With HSE06 hybrid DFT, we obtain for Au₂ScHgSi₂ in Amm2 a DOS near EF (about ±0.4 eV) of 0.236 states/eV per atom.

Calculations on MnC₂ in P6/mmm (at the lattice parameters of MnB₂) with r2SCAN meta-GGA yield a DOS near EF (about ±0.4 eV) of 0.522 states/eV per atom, a highest Gamma-point phonon wavenumber of the calculated cell of 474.4 1/cm and a maximum atom-resolved spin moment of 3.555 μB.

Calculations on Al₄NiCo₅Mo₂ in I4/mmm with r2SCAN meta-GGA yield a DOS near EF (about ±0.4 eV) of 0.611 states/eV per atom, a VRH shear modulus G of 121.9 GPa, a Young's modulus (Voigt–Reuss–Hill average) of 308.7 GPa, a highest Gamma-point phonon wavenumber of the calculated cell of 419.3 1/cm, a mixing enthalpy with respect to P4/mmm MoNi₃Al₂ and P4/mmm MoCo₃Al₂ of 9.248 meV per atom and an isotropic Poisson ratio (VRH) of 0.266.

With r2SCAN meta-GGA, we obtain for AuRh in P4/mmm a DOS near EF (about ±0.4 eV) of 0.989 states/eV per atom, an electron spin polarization in an energy window around EF of -44.61 %, a maximum atom-resolved spin moment of 1.051 μB and an alloy formation energy referenced to the Fm3̄m phases of gold and rhodium of 211.5 meV per atom.

With r2SCAN meta-GGA, we obtain for Al₃Au₅PdZr₃ in Imm2 a DOS near EF (about ±0.4 eV) of 0.302 states/eV per atom.

With HSE06 hybrid DFT, we obtain for iron dioxide in P4₂/mnm (remark: not the ground state; doubtful) a DOS near EF (about ±0.4 eV) of 0.139 states/eV per atom.

With r2SCAN meta-GGA, we obtain for Bi₂Zn₂Ba in Fmmm a DOS near EF (about ±0.4 eV) of 0.252 states/eV per atom.

Calculations on Zn₄LaBa in P6/mmm with r2SCAN+SOC yield a DOS near EF (about ±0.4 eV) of 0.728 states/eV per atom.

Calculations on In₃HfN₄ in Pm3̄m with HSE06 hybrid DFT yield a DOS near EF (about ±0.4 eV) of 0.234 states/eV per atom, a highest Gamma-point phonon wavenumber of the calculated cell of 490.2 1/cm and a mixing enthalpy with respect to Fm3̄m HfN and Fm3̄m InN of 166.6 meV per atom.

With r2SCAN meta-GGA, we obtain for InFe₂Ti in Fm3̄m (remark: doubtful) a DOS near EF (about ±0.4 eV) of 0.805 states/eV per atom, an electron spin polarization in an energy window around EF of -41.44 % and a maximum atom-resolved spin moment of 2.759 μB.

Calculations on HfZrTi4 in Immm with DFT (PBEsol) yield a DOS near EF (about ±0.4 eV) of 1.071 states/eV per atom.

With HSE06 hybrid DFT, we obtain for Cr3WSb8 in P422 a DOS near EF (about ±0.4 eV) of 0.410 states/eV per atom, an electron spin polarization in an energy window around EF of 19.60 % and a maximum atom-resolved spin moment of 4.153 μB.

With r2SCAN meta-GGA, we obtain for AgAu in Pmma a DOS near EF (about ±0.4 eV) of 0.259 states/eV per atom, a highest Gamma-point phonon wavenumber of the calculated cell of 163.5 1/cm and an alloy formation energy referenced to the P63/mmc phases of gold and silver of -77.24 meV per atom.

Calculations on Au₃V in R3̄m with HSE06 hybrid DFT yield a DOS near EF (about ±0.4 eV) of 0.376 states/eV per atom, an electron spin polarization in an energy window around EF of 8.27 % and a maximum atom-resolved spin moment of 2.740 μB.

With r2SCAN meta-GGA, we obtain for Sn₈In₂CaSr in C2/m a DOS near EF (about ±0.4 eV) of 0.405 states/eV per atom, a highest Gamma-point phonon wavenumber of the calculated cell of 140.9 1/cm and a mixing enthalpy with respect to Immm SrInSn₄ and Immm CaInSn₄ of 3.248 meV per atom.

Calculations on Sc3Hf2ZrNi6 in C2/m with DFT-LDA yield a DOS near EF (about ±0.4 eV) of 0.890 states/eV per atom.

With HSE06 hybrid DFT, we obtain for Al₉WTa₂ in Fmmm a DOS near EF (about ±0.4 eV) of 0.255 states/eV per atom.

With r2SCAN+SOC, we obtain for WAlSe2S2 in Cmmm a DOS near EF (about ±0.4 eV) of 0.531 states/eV per atom.

Calculations on TiAsSe in C2/m with r2SCAN meta-GGA yield a DOS near EF (about ±0.4 eV) of 0.213 states/eV per atom and a highest Gamma-point phonon wavenumber of the calculated cell of 308.8 1/cm.

With MS1, we obtain for Nb₃Ti₃C₄Si₂ in P3m1 a DOS near EF (about ±0.4 eV) of 0.356 states/eV per atom.

With r2SCAN+SOC, we obtain for MoZrCN in P31m a DOS near EF (about ±0.4 eV) of 0.437 states/eV per atom.

With r2SCAN meta-GGA, we obtain for SrCaAg3In in Cm a DOS near EF (about ±0.4 eV) of 0.508 states/eV per atom, a highest Gamma-point phonon wavenumber of the calculated cell of 162.1 1/cm and a mixing enthalpy with respect to Cm Sr₂Ag₃In and Cm Ca₂Ag₃In of 5.006 meV per atom.

With optB88-vdW, we obtain for Ti₃HfN₂ in Imma a DOS near EF (about ±0.4 eV) of 0.529 states/eV per atom.

Calculations on PbFe₂Sr₃O₉ in P3̄m1 with HSE06 hybrid DFT yield a DOS near EF (about ±0.4 eV) of 0.067 states/eV per atom, an electron spin polarization in an energy window around EF of 99.01 % and a maximum atom-resolved spin moment of 3.637 μB.

With r2SCAN+SOC, we obtain for In₆Au₂AgNi₃ in R3̄ (+4.5% (0001) biaxial strain, out-of-plane dimension fixed) a DOS near EF (about ±0.4 eV) of 0.476 states/eV per atom, a total energy per atom referenced to zero strain of 43.87 meV per atom and an avg. in-plane stress (+ = tension) of 7.022 GPa.

Calculations on In₈PdNi₃ in Pm3̄m with SCAN (remark: doubtful) yield a DOS near EF (about ±0.4 eV) of 0.385 states/eV per atom.

With HSE06 hybrid DFT, we obtain for YGe in P2₁/m a DOS near EF (about ±0.4 eV) of 0.402 states/eV per atom and a highest Gamma-point phonon wavenumber of the calculated cell of 210.9 1/cm.

Calculations on MnRu2Al in R-3m with rev-vdW-DF2 yield a DOS near EF (about ±0.4 eV) of 0.455 states/eV per atom and a maximum atom-resolved spin moment of 2.390 μB.

Calculations on ZnCd3As8 in P-3m1 with DFT-LDA yield a DOS near EF (about ±0.4 eV) of 0.382 states/eV per atom and a mixing enthalpy with respect to P3̄m1 CdAs₂ and P3̄m1 ZnAs₂ of 10.35 meV per atom.

Calculations on W₂MoTi₃Ge₂Si in Amm2 with r2SCAN-L yield a DOS near EF (about ±0.4 eV) of 0.750 states/eV per atom and a mixing enthalpy with respect to P6̄2m Ti₃Mo₃Ge₂Si and P6̄2m Ti₃W₃Ge₂Si of -1.386 meV per atom.

Calculations on Ag₂MgSr₃ in P4/mmm with SG4 yield a DOS near EF (about ±0.4 eV) of 0.775 states/eV per atom.

Calculations on OsNb₁₁ in Immm with r2SCAN+rVV10 yield a DOS near EF (about ±0.4 eV) of 1.066 states/eV per atom.